Calculated properties

cubic DyAgCu4 (space group F-43m) by PBEsol -> density 10.03 g/cm³, mean distance to the nearest neighbour 2.617 Å, lattice constant a 7.030 Å, mean distance from the Dy site to its 16 nearest neighbours 2.948 Å; vs experimental value: a = 7.112 Å (AuBe5 type, powder, X-ray diffraction)
Sn3V3C4Ge2 (space group Pmm2) by SevenNet-0 (machine-learned potential) (remark: without LO-TO splitting) -> top optical phonon 650 cm-1
orthorhombic CrAg5 (space group Cmmm) by MACE-MPA-0 (machine-learned potential) (remark: without LO-TO splitting) -> top optical phonon 171 cm-1
monoclinic HfSnS4 (space group C2/m) by r2SCAN+D3(BJ) -> mean distance from the Sn site to its 6 nearest neighbours 2.566 Å
monoclinic C2CuN2Se2 (space group C2/m) by optB88-vdW -> calculated band gap 0.00 eV
rhombohedral C4H6N4O4 (space group R-3), pressurized to 4 GPa by r2SCAN+D3(BJ) (remark: without LO-TO splitting) -> top optical phonon 3532 cm-1
monoclinic BeGePSb (space group Cc) by HSE06 (remark: without LO-TO splitting) -> top optical phonon 601 cm-1
tetragonal Zn3Se2Te (space group I-4m2), under uniaxial strain of +3% in the [100] direction, other dimensions fixed by r²SCAN -> calculated smallest direct gap 1.378 eV
cubic Ag3TlZrS4 (space group P-43m) by r²SCAN -> hole mass (harmonic mean over directions) 0.814 m_e
triclinic C22H12N2O2S (space group P-1), pressurized to 1.5 GPa by HSE06+D3(BJ) -> calculated smallest direct gap 1.332 eV
tetragonal Ca4AuO5 (space group I4/m) by LDA -> density of states within about 0.2 eV of the Fermi level 0.464 states/eV per atom
monoclinic Pd3CoPtNi5 (space group Pm), biaxially strained by +3% in the (001) plane by r²SCAN -> net moment 0.75 μB/atom
monoclinic TiHf2NbO8 (space group Cm), +1.2% uniaxial strain parallel to [001] by SevenNet-l3i5 (machine-learned potential) -> energy relative to the unstrained cell 1.165 meV/atom, uniaxial stress, positive in tension 2.313 GPa
tetragonal Sc3HfAg4 (space group P4/mmm) by AM05 -> calculated band gap 0.00 eV
triclinic C4H12F4O2Se2Sn2 (space group P-1), pressurized to 0.5 GPa by rVV10 -> calculated band gap 3.44 eV
tetragonal HfZrNb2Ga2 (space group P4/mmm) by r²SCAN -> energy of formation -0.48 eV/atom